Calculated properties

Q: What does DFT-HSE06 give for a Ga5AlN3Sb3(0 1 0) slab [Cm] (16.7 Å thick film)?
A: The surface energy σ is 0.24 J/m^2.

Q: What does DFT-r2SCAN give for a VMoN2(11-20) slab [P-6m2] (4.2 Å thick film)?
A: The surface energy σ is 2.91 J/m^2.

Task: estimate the DFT-PBEsol result for a platinum(1 1 0) slab [I4/mmm] (16.6 Å thick film).
Answer: surface energy σ 1.74 J/m^2
When Pt (phase not stated) is measured, the mean surface energy is 2.28 J/m² (at melting point).

Task: estimate the HSEsol result for the (11-20) surface of VPdS2 [P-6m2] (4.6 Å film) (remark: doubtful: it includes the strain energy of another functional's geometry).
Answer: surface energy σ 1.24 J/m^2

Q: What does DFT-r2SCAN give for the (100) surface of Mg2Pd [I4/mcm] (6.3 Å film)?
A: The surface energy σ is 1.28 J/m^2.

Q: What does DFT-HSE06 give for a Ti2Se3(10-11) slab [R-3c] (7.8 Å thick film) (remark: doubtful: it includes the strain energy of another functional's geometry)?
A: The surface energy σ is 0.93 J/m^2.

Task: estimate the PET-OMAD-S (machine-learned potential) result for a RbCaSb(1 0 0) slab [P4/nmm] (10.7 Å thick film).
Answer: surface energy σ 0.41 J/m^2

Task: estimate the DFT-HSE06 result for a PdIn2(1 0 0) slab [I4/mcm] (13.1 Å thick film) (remark: doubtful: it includes the strain energy of another functional's geometry).
Answer: surface energy σ 0.89 J/m^2

Q: What does DFT-HSE06 give for a BaRu2Ge2(0 1 0) slab [Fddd] (7.9 Å thick film) (remark: doubtful: it includes the strain energy of another functional's geometry)?
A: The surface energy σ is 1.62 J/m^2.

Task: estimate the DFT-HSE06 result for a Mg4AgGa5(1 1 0) slab [P4/mmm] (8.5 Å thick film) (remark: doubtful: it includes the strain energy of another functional's geometry).
Answer: surface energy σ 0.71 J/m^2

Task: estimate the MACE-MPA-0 (machine-learned potential) result for a NiPS(0 1 0) slab [P21/c] (8.2 Å thick film).
Answer: surface energy σ 0.47 J/m^2

Task: estimate the MS0 result for a Sc2GaTe(1 1 0) slab [Cmcm] (8.0 Å thick film) (remark: doubtful: it includes the strain energy of another functional's geometry).
Answer: surface energy σ 1.30 J/m^2

Q: What does DFT-r2SCAN give for the (11-20) surface of RhAl3 [P63/mmc] (6.4 Å film)?
A: The surface energy σ is 1.38 J/m^2.

Task: estimate the MACE-MPA-0 (machine-learned potential) result for the (10-10) surface of Sc3Pd2Zn3 [P-62m] (17.9 Å film).
Answer: surface energy σ 1.30 J/m^2

Task: estimate the DFT-PBEsol result for a Hf3Zr3GaSb2(10-10) slab [P-62m] (6.5 Å thick film).
Answer: surface energy σ 1.83 J/m^2

Task: estimate the DFT-PBEsol result for a BaAu2Ga2(1 0 0) slab [I4/mmm] (4.5 Å thick film).
Answer: surface energy σ 0.85 J/m^2